1. a stack of α-In2Se3 (fourfold side down), α-In2Se3 (fourfold side up) and α-In2Se3 (fourfold side down) (bottom to top) in AbBcA BaCcB CaAbC stacking, sites lettered from the bottom, anions in capitals: r2SCAN+rVV10 (remark: not checked against measurements) CBM weight on layer 2 from the bottom 44 %, CBM weight on layer 3 from the bottom 43 %
2. Ce-substituted ZrO2 (monoclinic, P21/c) with a Ce cation fraction of 6.25%, unstressed, disorder represented by a single Zr30Ce2O64 quasirandom cell: LDA (remark: not checked against measurements) direction-averaged optical permittivity 5.43
3. isolated Ru adatom on Mo(110) with 25% Zn in the top layer: transition-state theory on RPBE with r2SCAN+rVV10's prefactor (remark: not checked against measurements; the added element's arrangement is assumed) single-path hopping rate in the most favourable direction at 25 °C 1.5e-08 s⁻¹, single-path hopping rate in the most favourable direction at 100 °C 0.00016 s⁻¹, single-path hopping rate in the most favourable direction at 250 °C 6.3 s⁻¹, single-path hopping rate in the most favourable direction at 400 °C 2200 s⁻¹
4. the reaction NH* → H* + N* on Si-terminated Mo3Si(110): optB88-vdW//rev-vdW-DF2 (remark: the same calculation in rev-vdW-DF2 missed its lab check) activation energy from the adsorbed reactant 1.47 eV
5. non-crystalline SiO2 with 4.1 surface OH groups per square nanometer, Mo(CO)6 adsorbed on a full inhibitor layer of bis(dimethylamino)dimethylsilane (bound by SiMe2(NMe2)2 + H* → SiC4H12N* + C2H7N; 2.1 per nm²), less one molecule per cell,, at a gas pressure of 10 Pa, in a 1.45 nm² simulation cell: transition-state theory on r2SCAN+rVV10 (remark: not checked against measurements; one patch of a glass that a learned potential made; the reference layer relaxed to a lower form; the slab has a lower form; with estimated vibrations) log10 θ_mol,eq (fractional, non-reactive) at 250 °C -7.6
6. the gas-phase reaction AlH2(CH2CHCH2) → AlH2 + CH2CHCH2: rev-vdW-DF2//PBE0-D3(BJ) (remark: not checked against measurements) ΔH_298K of reaction 276.2 kJ mol⁻¹
7. reaction Ti(N(CH3)2)4(g) + SiH4(g) → Ti(N(CH3)2)3(SiH3)(g) + HN(CH3)2(g): r2SCAN-D4//ωB97X-D3(BJ) (remark: not checked against measurements) ΔH‡ (298 K, singlet path, vs. separated reactants) 115.6 kJ mol⁻¹
8. reaction AlCl3(NH3)(g) → AlCl3(g) + NH3(g): r2SCAN-D4//ωB97X-D3(BJ) (remark: not checked against measurements) energy required to break the bond at T = 0 K 1.59 eV
9. single Cu adatom on one pseudomorphic layer of Ni grown on Ru(0001): GGA-PBEsol (remark: not checked against measurements; the added element's arrangement is assumed) minimum activation energy for surface diffusion by hopping 0.073 eV, exchange-mechanism migration barrier of the adatom at the surface 0.623 eV
10. anti-CdI2-type dititanium monoxide [#164], DFT-r2SCAN optimised crystal structure: HSE resistivity–mean free path product for transport along a, constant-λ approximation 20.4 ×10⁻¹⁶ Ω m², c-axis ρ₀λ figure of merit in the constant-mean-free-path approximation 11.0 ×10⁻¹⁶ Ω m², product of bulk resistivity and electron mean free path ρ_0λ (constant λ, conductivity averaged over directions) 15.9 ×10⁻¹⁶ Ω m²
11. corundum (aluminum(III) oxide), Fe_Al, charge 0, spin 5/2, about C3 symmetry, nucleus: Al with 6 O at 1.85 to 1.97 Å, 2.82 Å from the atom with the most spin, mean of 3 alike: HSE quadrupole coupling constant C_Q(²⁷Al) 1.95 MHz, asymmetry parameter of the electric-field-gradient (EFG) tensor 0.34, N↑ − N↓ in the atom's Voronoi cell -0.001 electrons
12. platinum [#225], slip by 1/6[11-2] on the (111) plane, ε_xx = ε_yy = −2%, with x and y in the plane: PBEsol on r2SCAN geometries (remark: not checked against measurements) GSFE at full slip (normal relaxation only) 240 mJ/m²